DFT results

α-quartz SiO2 [P3221], Hf on Si's site next to interstitial Cu, charge +2, spin 1/2, about C1 symmetry, nucleus: O with 1 Si at 1.67 Å, 1 Cu at 1.89 Å and 1 Hf at 2.02 Å, 1.89 Å from the atom with the most spin / r²SCAN on HSE06 geometries / nuclear quadrupole coupling constant of ¹⁷O 4.38 MHz / Voronoi spin population of the atom 0.083 electrons
monoclinic HfO2 [P21/c, #14], Al atom occupying a Hf lattice site next to a La atom occupying a Hf lattice site, charge -1, spin 1/2, about C1 symmetry, nucleus: O with 1 Al at 1.87 Å, 1 O at 2.11 Å, 1 Hf at 2.13 Å and 1 La at 2.47 Å, with the most spin / r²SCAN on HSE06 geometries (remark: this charge is never the stable one) / nuclear quadrupole coupling constant of ¹⁷O -6.91 MHz / Voronoi spin population of the atom 0.466 electrons
HfZrO4 [Pc], Sc on Hf's site next to Sc on Hf's site, polar orthorhombic phase, Hf and Zr in alternate (001) planes, charge -1, spin 1/2, about C1 symmetry, nucleus: O with 2 Zr at 2.04 to 2.14 Å and 1 Hf at 2.15 Å, 2.77 Å from the atom with the most spin / r²SCAN on HSE06 geometries (remark: this charge is never the stable one) / nuclear quadrupole coupling constant of ¹⁷O 1.99 MHz / Voronoi spin population of the atom 0.026 electrons
baddeleyite (ZrO2), Ni atom occupying a Zr lattice site, charge -1, spin 1/2, about C1 symmetry, nucleus: O with 1 Ni at 1.86 Å and 2 Zr at 2.07 to 2.08 Å, 1.86 Å from the atom with the most spin / r²SCAN on HSE06 geometries / nuclear quadrupole coupling constant of ¹⁷O -6.04 MHz / Voronoi spin population of the atom -0.036 electrons
HfSiO4 [I41/amd], Co on Hf's site, charge +1, spin 3, about C1 symmetry, nucleus: O with 1 Si at 1.67 Å and 1 Hf at 2.15 Å, 2.86 Å from the atom with the most spin / r²SCAN on HSE06 geometries (remark: a lower, rearranged state exists; the ground state is unsure) / nuclear quadrupole coupling constant of ¹⁷O -9.50 MHz / Voronoi spin population of the atom 0.614 electrons
anatase TiO2 [I41/amd, #141], Co atom occupying a Ti lattice site, charge 0, spin 1/2, about C2v symmetry, nucleus: O with 1 Co at 1.92 Å and 2 Ti at 1.92 Å, 1.92 Å from the atom with the most spin / PBEsol on HSE06 geometries (remark: a lower, rearranged state exists; the sign means little, as η is near 1) / nuclear quadrupole coupling constant of ¹⁷O -3.79 MHz
cassiterite (SnO2), Ga atom occupying a Sn lattice site next to a Sb atom occupying a Sn lattice site, charge +1, spin 1/2, about Cs symmetry, nucleus: O with 1 Ga at 1.99 Å and 2 Sn at 2.07 Å, 2.8 Å from the atom with the most spin, mean of 2 alike / r²SCAN on HSE06 geometries / nuclear quadrupole coupling constant of ¹⁷O 5.83 MHz / Voronoi spin population of the atom 0.049 electrons
corundum (Al2O3), Ta interstitial, charge +2, spin 1/2, about Ci symmetry, nucleus: O with 4 Al at 1.90 to 2.22 Å and 1 Ta at 2.08 Å, 2.08 Å from the atom with the most spin, mean of 2 alike / r²SCAN on HSE06 geometries (remark: this charge is never the stable one) / nuclear quadrupole coupling constant of ¹⁷O -1.69 MHz / Voronoi spin population of the atom 0.039 electrons
zircon-type ZrSiO4, O vacancy, charge +1, spin 1/2, about Cs symmetry, nucleus: O with 1 Si at 1.66 Å and 2 Zr at 2.16 to 2.27 Å, 3.92 Å from the atom with the most spin / PBEsol on HSE06 geometries (remark: this charge is never the stable one; the sign means little, as η is near 1) / nuclear quadrupole coupling constant of ¹⁷O 3.28 MHz
bixbyite In2O3, Ru atom occupying an In lattice site, charge +1, spin 1, on the In site with 6 O at a mean 2.18 Å, about Ci symmetry, nucleus: O with 1 Ru at 2.05 Å and 3 In at 2.19 to 2.25 Å, 2.05 Å from the atom with the most spin, mean of 2 alike / r²SCAN on HSE06 geometries / nuclear quadrupole coupling constant of ¹⁷O -3.24 MHz / Voronoi spin population of the atom 0.026 electrons
MgO [Fm-3m, #225], Al atom occupying a Mg lattice site next to a B atom occupying a Mg lattice site, charge +1, spin 1/2, about Cs symmetry, nucleus: O with 1 Al at 1.91 Å and 4 Mg at 1.99 to 2.17 Å, 2.76 Å from the atom with the most spin, mean of 2 alike / DD-PBE0 on HSE06 geometries (remark: the sign means little, as η is near 1) / nuclear quadrupole coupling constant of ¹⁷O -2.61 MHz
wurtzite ZnO [P63mc, #186], N interstitial, charge 0, spin 1/2, about Cs symmetry, nucleus: O with 4 Zn at 1.96 to 1.97 Å, 3.21 Å from the atom with the most spin, mean of 2 alike / PBEsol on HSE06 geometries (remark: the sign means little, as η is near 1) / nuclear quadrupole coupling constant of ¹⁷O 0.70 MHz
hexagonal La2O3 [P-3m1, #164], Fe atom occupying a La lattice site, charge +1, spin 3, about Cs symmetry, nucleus: O with 1 Fe at 1.90 Å and 3 La at 2.49 to 2.67 Å, 1.9 Å from the atom with the most spin, mean of 2 alike / PBEsol on HSE06 geometries (remark: not a gapped ground state in this method; the sign means little, as η is near 1) / nuclear quadrupole coupling constant of ¹⁷O -1.49 MHz